## rock salt AgF (Fm-3m), ε_biax = +1% in the (110) plane
DFT-PBEsol results
crystal density: 7.269 g/cm^3
mean nearest-neighbor separation: 2.425 angstrom
distance from fluorine to the closest atom in its first coordination shell: 2.425 angstrom
first-shell F bond distance (max.): 2.464 angstrom
strain perpendicular to the (110) plane: -2.201 %
expt.: unstrained AgF (rock salt (B1), Fm-3m): density 7.076 g/cm³

## NaLaHf2O6 (P4/mmm)
DFT-PBE results
crystal density: 7.291 g/cm^3
mean nearest-neighbor separation: 2.219 angstrom
lattice parameter a: 4.101 angstrom
unit cell dimension c: 8.325 angstrom
average Hf-site bond length (6 nearest neighbors): 2.074 angstrom

## tetragonal NiIr2Fe (P4/mmm)
DFT-PBE results
remark: not the ground state
crystal density: 15.95 g/cm^3
mean nearest-neighbor separation: 2.615 angstrom
lattice parameter a: 3.806 angstrom
unit cell dimension c: 3.587 angstrom
average Ir-site bond length (12 nearest neighbors): 2.640 angstrom

## orthorhombic AgLiCl2 (Pmn21)
DFT-PBE results
crystal density: 3.192 g/cm^3
mean nearest-neighbor separation: 2.437 angstrom
lattice parameter a: 4.074 angstrom
lattice parameter b: 7.202 angstrom
unit cell dimension c: 6.584 angstrom
average distance from the Cl site to its first coordination shell: 2.412 angstrom

## trigonal ZnSnPbS3 (P3m1)
rev-vdW-DF2 results
crystal density: 5.880 g/cm^3
mean nearest-neighbor separation: 2.661 angstrom
lattice parameter a: 3.945 angstrom
unit cell dimension c: 10.21 angstrom
average S-site bond length (3 nearest neighbors): 2.661 angstrom

## InB2P3 (Cmcm)
DFT-PBEsol results
crystal density: 3.408 g/cm^3
mean nearest-neighbor separation: 1.988 angstrom
lattice parameter a: 3.138 angstrom
lattice parameter b: 28.09 angstrom
unit cell dimension c: 5.071 angstrom
average In-site bond length (5 nearest neighbors): 2.796 angstrom

## L12 AuPd3
DFT-PBEsol results
crystal density: 14.18 g/cm^3
mean nearest-neighbor separation: 2.775 angstrom
lattice parameter a: 3.925 angstrom
average Pd-site bond length (12 nearest neighbors): 2.775 angstrom

## orthorhombic NbMo2TiO8 (Immm)
DFT-PBEsol results
crystal density: 5.804 g/cm^3
mean nearest-neighbor separation: 1.975 angstrom
lattice parameter a: 5.753 angstrom
lattice parameter b: 6.698 angstrom
unit cell dimension c: 6.840 angstrom
average Mo-site bond length (6 nearest neighbors): 2.022 angstrom